Q: What does r2SCAN ΔSCF on r2SCAN+rVV10 geometries give for an N atom (in C6H18HfN3; bonded to 2 C and Hf) of the adsorbed product of the step Hf(NMe2)4 → Hf(NMe2)3* + NMe2* on pristine TiN (100) facet (areal coverage of 0.86 per square nanometer) (remark: its lab check passed, but had no case like this; the program warned about the relaxation's electronic state; the product may have lower forms; the hole is probably overscreened in this small cell)?
A: The core-level N 1s binding energy (from the Fermi level, calibrated to one measured line) is 399.19 eV, the core-level N 1s binding-energy shift (relative to the substrate's own line) is 1.97 eV and the final-state (screening) part of the N 1s shift (relative to the substrate's own line) is 1.38 eV.

Q: What does PBEsol ΔSCF on r2SCAN+rVV10 geometries give for a surface N atom (bonded to 2 Si; level with the surface's top heavy atom; one of 6 alike) of beta-Si3N4 (10-10) (clean surface) (remark: its lab check passed, but had no case like this)?
A: The core-level N 1s binding energy (from the vacuum level, calibrated to one measured line) is 401.17 eV and the core-level N 1s binding-energy shift (relative to the substrate's own line) is -2.49 eV.

Task: estimate the PBEsol ΔSCF on r2SCAN+rVV10 geometries result for an N atom (in C4H14N3Zr; bonded to 2 C and Zr; one of 2 alike) of the adsorbed product of the step O-Zr(NMe2)3* + NH3 → O-Zr(NH2)(NMe2)2* + HNMe2 (earlier: Zr(NMe2)4 binds at O-H and loses NMe2 as HNMe2) on SiO2(101) (α-cristobalite, single SiOH: 4.9 nm⁻²) (areal coverage of 0.61 per square nanometer) (remark: its lab check passed, but had no case like this; the product may have lower forms).
Answer: core-level N 1s binding energy (from the vacuum level of the adsorbate-free surface, calibrated to one measured line) 403.20 eV

Q: What does PBEsol ΔSCF on r2SCAN+rVV10 geometries give for an N atom (bonded to 2 C and In, and to Ga of the surface) of intact adsorbed In(NMe2)3 on clean surface of InGaZnO4 in the amorphous phase (areal coverage of 0.86 per square nanometer) (remark: its lab check passed, but had no case like this; one small patch, and a learned potential made the glass)?
A: The core-level N 1s binding energy (from the vacuum level of the adsorbate-free surface, calibrated to one measured line) is 404.30 eV.

Task: estimate the LAK ΔSCF on r2SCAN geometries result for an N atom (bonded to 1 H at 1.04 Å and 3 Ti at 2.15 to 2.29 Å; bonded to the added H; 2.1 Å into the electrode from the electrode's outer plane) at interstitial H (2.7 Å into the electrode from the electrode's outer plane) in a stack of TiN(001)/monoclinic HfO2(010)/TiN(001) capacitor with excess oxygen (3.7 atoms/nm²) (remark: atoms' shifts narrowly missed their lab check; one small model of the interface).
Answer: core-level N 1s binding energy (from the Fermi level, calibrated to one measured line) 397.76 eV and core-level N 1s binding-energy shift (relative to the mean line inside the electrode without the defect) 0.66 eV

Q: What does HSE06 ΔSCF on r2SCAN+rVV10 geometries give for an N atom (in C4H11HfN2; bonded to 2 C and Hf, and to Hf of the surface; N-C 1.46 to 1.48 Å, N-Hf 2.15 Å, N-surface Hf 2.27 Å) of the adsorbed product of the step O-Hf(NMe2)3* → O-Hf(NMe2)(NMeCH2)* + HNMe2 (earlier: Hf(NMe2)4 binds at O-H and loses NMe2 as HNMe2) on hydroxylated monoclinic HfO2(-111) surface (2.3 terminal OH/nm², 2.3 bridging OH/nm²) (areal coverage of 0.76 per square nanometer) (remark: its lab check passed, but had no case like this; the product may have lower forms)?
A: The core-level N 1s binding energy (from the vacuum level of the adsorbate-free surface, calibrated to one measured line) is 402.93 eV.

Q: What does PBEsol ΔSCF on r2SCAN+rVV10 geometries give for an N atom (bonded to 2 C and Hf, and to Ru of the surface) of intact adsorbed HfCp(NMe2)3 on Ru(0001) with one hcp-bound O atom per four top-layer Ru atoms (2×2 periodicity) (areal coverage of 0.99 per square nanometer) (remark: its lab check passed, but had no case like this)?
A: The core-level N 1s binding energy (from the Fermi level, calibrated to one measured line) is 398.22 eV.

Task: estimate the PBEsol ΔSCF on r2SCAN+rVV10 geometries result for an N atom (bonded to 2 C and Ti) of intact adsorbed Ti(NMe2)4 on clean CoSi2(111) surface with Si–Co–Si trilayer termination (areal coverage of 0.91 per square nanometer) (remark: its lab check passed, but had no case like this; the hole is probably overscreened in this small cell).
Answer: core-level N 1s binding energy (from the Fermi level, calibrated to one measured line) 398.23 eV

Task: estimate the HSE06 ΔSCF on r2SCAN+rVV10 geometries result for an N atom (bonded to 2 C and Si, and to Al of the surface) of intact adsorbed SiH2(NMe2)2 on am-Al2O3 with a surface OH concentration of 7.2 per nm² (areal coverage of 0.90 per square nanometer) (remark: its lab check passed, but had no case like this; one small patch, and a learned potential made the glass; the surface is metastable, as it has a lower form).
Answer: core-level N 1s binding energy (from the vacuum level of the adsorbate-free surface, calibrated to one measured line) 404.89 eV

Q: What does PBEsol ΔSCF on r2SCAN+rVV10 geometries give for an N atom (in C6H18N3Si; bonded to 2 C and Si) of reacted SiH(NMe2)3 (split into C6H18N3Si (on Ir) and H (on Ir)) on bare (111)-oriented iridium surface (areal coverage of 0.98 per square nanometer) (remark: its lab check passed, but had no case like this; other products may be lower; the hole is probably overscreened in this small cell)?
A: The core-level N 1s binding energy (from the Fermi level, calibrated to one measured line) is 398.61 eV.